HSE06 on r²SCAN geometries predicts that a Zn atom (neighbours O at 1.95, 1.96, 1.98 and 2.12 Å; nearest metal Zn at 2.75 Å; 2.27 Å from the defect) at an O vacancy (charge +1; the missing O was bonded to 1 Ga and 3 Zn; nearest metals Ga at 1.8 Å, Zn at 2.3 Å, Zn at 2.3 Å, Zn at 2.4 Å and Zn at 3.5 Å) in amorphous Ga-Zn mixed oxide with a molar Ga-to-Zn ratio of 1:5 (remark: a learned potential made the glass; this form is never the stable one in HSE06) has a s-projected atomic spin population (PAW sphere) of 0.000 electrons, a p-electron spin moment of the atom within its PAW sphere of 0.002 electrons and a spin-up minus spin-down d occupation in the atom's PAW sphere of 0.006 electrons.

PBEsol on r²SCAN geometries gives cobalt interstitial in amorphous GeSe2 (charge state 0, averaged over cells) (remark: not checked against measurements; a learned potential made the glass; charge or spin leaves the guest in some cells; the guest binds to a flaw of the glass in some cells; an electronic state is unsure) a barrier to diffuse 10 Å from its lowest-energy site of 1.84 eV.

transition-state theory on optB88-vdW//r²SCAN+rVV10 predicts that the reaction AlMe3 → C3H8Al* + H* (by C-H scission; AlMe3 = trimethylaluminium) at a full inhibitor layer of bis(dimethylamino)dimethylsilane (bound by SiMe2(NMe2)2 → SiC4H12N* + C2H6N*; 1.3 per nm²) on bare W(110) (1.48 nm² cell, gas at 10 Pa) (remark: not checked against measurements; a higher saddle may lie on the way; assumes that the H is carried off; from a constrained structure, not a true saddle; the top may be a constrained point on the way into the layer; with estimated vibrations) has a log10 of the net rate per site in s⁻¹ at 150 °C, ignoring competing reactions of -8.1, a log10 of the net rate per site in s⁻¹ at 250 °C, ignoring competing reactions of -6.9 and a log10 of the net rate per site in s⁻¹ at 350 °C, ignoring competing reactions of -6.1.

RPBE//rev-vdW-DF2 gives bond cleavage in adsorbed CH3C yielding CH2C* + H* on the Mo/Si termination of tetragonal MoSi2(110) (remark: not checked against measurements) a reaction energy with each species adsorbed separately of 0.53 eV.

HSE06 on r²SCAN geometries gives an O atom (bonded to 1 Ga and 3 Zn; 2.99 Å from the defect) at an O vacancy holding one H (charge -1; as H on metal; the missing O was bonded to 2 In and 1 Zn; nearest metals In at 1.8 Å, In at 1.8 Å, Zn at 2.0 Å, Ga at 3.0 Å and Ga at 3.4 Å) in amorphous InGaZnO4 (cooled at 3 K/ps) (remark: such values missed their lab check; a learned potential made the glass; metals trap two of the electrons, and in HSE06 such forms are almost never as stable as charge +1) a ¹⁷O quadrupolar coupling constant C_Q of 3.17 MHz.

rev-vdW-DF2 predicts that the band of the Si-O stretch of OH bonded to Si (mixed with the motion of the slab's own bonds; bend of OH bonded to Si; the higher in wavenumber of 2 such; one mode per cell) at the reacting site after the step O-H* + HfCl4 → O-HfCl3* + HCl on hydroxylated α-cristobalite SiO2(101) (single silanols, 4.9 OH/nm²) (1.6 nm² supercell) (remark: not checked against measurements; the product may have lower forms) has an out-of-plane IR intensity per cell of 1.4 km/mol.

harmonic transition-state theory on rev-vdW-DF2 predicts that the reaction Ti(N(CH3)2)3* → Ti(N(CH3)2)2* + N(CH3)2* on Si-terminated C54-TiSi2(111) (remark: this method missed its lab check on barriers; no saddle, as the path falls straight to the products) has a log10(k_1/s⁻¹), forward step, T = 200 °C of 9.5, a log10(k_1/s⁻¹), forward step, T = 300 °C of 10.0, a log10(k_1/s⁻¹), forward step, T = 400 °C of 10.4 and a log10 of the site-normalized backward rate constant in s⁻¹ at unit coverages, 300 °C of 7.1.

a collision-limit estimate on r²SCAN-D4//PBE0-D3(BJ) with Lindemann falloff gives the gas-phase reaction AlClF2 → AlClF + F (remark: not checked against measurements) a decadic logarithm of the maximum rate coefficient in s⁻¹ at 300 °C in 100 Pa of N2 of -42.8.

transition-state theory on rev-vdW-DF2//r²SCAN+rVV10 (no better than guessing on published processes) gives the initial uptake of bis(ethylbenzene)molybdenum after the inhibitor trimethoxy(propyl)silane (100 Pa; a full layer wherever it stays) on bare TiN(100) surface versus an amorphous SiO2 surface with 4.1 OH per nm² (precursor pressure of 10 Pa) (remark: this method missed its lab check on sticking probabilities; first steps on ideal surfaces, not a film's selectivity; one patch of a glass that a learned potential made; the limits are for a further step that takes 1 s or no time; the slab has a lower form; this approach missed its lab check on selectivity; uptake on SiO2 is rough; uptake on TiN(100) may be too high) a lower bound of log10 of the TiN(100)-to-SiO2 uptake-rate ratio at 150 °C of -0.6, a lower bound of log10 of the TiN(100)-to-SiO2 uptake-rate ratio at 250 °C of -0.5, a lower bound of log10 of the TiN(100)-to-SiO2 uptake-rate ratio at 350 °C of -0.4, an upper bound on log10(r_TiN(100)/r_SiO2) at 150 °C of 1.8, an upper bound on log10(r_TiN(100)/r_SiO2) at 250 °C of 4.1 and an upper bound on log10(r_TiN(100)/r_SiO2) at 350 °C of 5.7.

r²SCAN+rVV10 predicts that the reaction H(g) + Cl* → HCl(g) (abstraction by a radical) at a surface Si atom on Si(001)-(2×1)-Cl surface with the in-plane lattice strained +1.5% from its unstrained value (surface cell area 2.44 nm²) (remark: this method missed its lab check on barriers) has a transition-state energy relative to the adsorbed state of 0.22 eV, a ΔE‡ measured from the infinitely separated reactants of 0.18 eV, a reverse activation energy from the adsorbed products of 0.68 eV and an overall energy barrier including desorption (largest rise from any state to a later one) of 0.22 eV.

RPBE//r²SCAN+rVV10 gives the reaction Cu* + Al(CH3)3(g) → [1 Al in Cu's place, with 1 CH3 adsorbed]* + Cu(CH3)2(g) at a top Cu atom (originally bonded to 3 O) on clean CuO(111) (surface unit cell of 1.39 nm²) (remark: not checked against measurements; a state may be metastable; electrons also move or pair; its electronic state is in doubt; r2SCAN+rVV10 distorts this crystal's cell) a ΔE_conv of -0.69 eV.

ωB97M-V//r²SCAN+rVV10 gives C2H2 on the hydroxylated (-111) facet of monoclinic-phase HfO2 bearing both terminal (2.3 nm⁻²) and bridging (2.3 nm⁻²) OH (molecularly adsorbed at 0.76 per nm²) (remark: not checked against measurements; a bond of the surface opens) an adsorption energy, defined as E(adsorbate/surface) − E(surface) − E(free adsorbate) of -0.63 eV.